Simulation summary

aqueous-phase H$_3$O⁺-mediated hydrolysis of the Si–N linkage in hydrogen-rich nitride or polysilazane modeled as the SiH$_2$(NH$_2$)-NHSiH$_3$ cluster, 1 M etchant, 3 more waters treated explicitly, associative channel
functional: ωB97M-V/C-PCM//B3LYP-D4
remark: this method missed its lab check; no saddle was found, so a constrained structure stands in for it
Gibbs free energy change at 25 °C from the separated reactants to transition state 1 (Si-O bond-forming step): -1.1 kJ/mol
ΔG‡ of TS4 (Si–N bond scission) measured from the separated reactants at 25 °C: -28.4 kJ/mol

aqueous cleavage of the Si-O bond of SiF2-O in the ring SiF2O(SiH2O) (a cluster model of strained SiO2) by F⁻, 1 M etchant, 3 more waters treated explicitly, associative channel
functional: r2SCAN-D4/SMD//B3LYP-D4
remark: this method missed its lab check; no saddle was found, so a constrained structure stands in for it; in ωB97M-V/SMD it lies below a neighboring minimum, so is no barrier from that side
Gibbs free energy change at 25 °C from the separated reactants to transition state 1 (Si-F bond-forming step): 30.4 kJ/mol

aqueous GeF$_3$-SnH$_3$ + HF reaction (Ge–Sn cleavage, GeSn cluster model), 1 M etchant, 3 more waters treated explicitly, associative channel
functional: ωB97M-V/C-PCM//B3LYP-D4
remark: this method missed its lab check; no saddle was found, so a constrained structure stands in for it; in ωB97M-V/SMD it lies below a neighboring minimum, so is no barrier from that side
Gibbs free energy change at 25 °C from the separated reactants to transition state 1 (Ge-O bond-forming step): 35.1 kJ/mol

aqueous-phase oxidation of Si(SiH$_3$)$_2$F-SiH$_3$ (a model cluster for silicon) by HO$_2$⁻ at the Si-Si bond, microsolvated by 3 additional H2O, c(etchant) = 1 mol/L, oxidation in multiple steps
functional: LC-ωPBE-D3(BJ)/SMD//B3LYP-D4
remark: this method missed its lab check; no saddle was found, so a constrained structure stands in for it
Gibbs free energy change at 25 °C from the separated reactants to transition state 1 (Si-O bond-forming step): 24.7 kJ/mol